First-principles data

| compound | case | method | remark | E<sub>f</sub> + E<sub>m</sub> (lowest formation energy, long-range migration barrier), q = +1 [eV] |
|---|---|---|---|---|
| interstitial H in amorphous In-Ga-Zn oxide (In:Ga:Zn = 1:1:4) | 156-atom sample no. 1, Fermi level at the conduction band minimum, against ½H2 | DD-PBE0 | a learned potential made the glass; the activation energy is too high, to judge by measurements | 0.62 |
| hydrogen interstitial (H_i) in low-density amorphous InGaZnO<sub>4</sub>, density 4.75 g/cc | Δμ = 0 relative to ½H<sub>2</sub>, E<sub>F</sub> = CBM, sample 7 with 168 atoms | DFT (r2SCAN) | a learned potential made the glass; the activation energy is too high, to judge by measurements | 0.06 |
| interstitial hydrogen in amorphous indium gallium oxide (In:Ga = 1:1) | Δμ = 0 relative to ½H<sub>2</sub>, E<sub>F</sub> = CBM, sample 6 with 180 atoms | DFT (r2SCAN) | a learned potential made the glass; the activation energy is too high, to judge by measurements | 0.20 |
| interstitial hydrogen in amorphous indium magnesium oxide (In:Mg = 5:1) | Δμ = 0 relative to ½H<sub>2</sub>, E<sub>F</sub> = CBM, sample 5 with 145 atoms | DFT (r2SCAN) | a learned potential made the glass; the activation energy is too high, to judge by measurements on In-Ga-Zn oxides | -0.42 |
| H_i defect in amorphous In-Ga-Zn oxide, cation ratio In:Ga:Zn = 1:3:6 | Δμ = 0 relative to ½H<sub>2</sub>, E<sub>F</sub> = CBM, sample 4 with 154 atoms | DFT (r2SCAN) | a learned potential made the glass; the activation energy is too high, to judge by measurements | 0.16 |